crystal & space group & system & method & non-4f unpaired-electron count for net charge +1 & non-4f unpaired-electron count for net charge 0 \\
\hline
MgScGaO4 & Imma & Pr on Sc's site & r²SCAN with HSE06 band edges & 1 & 0.00 \\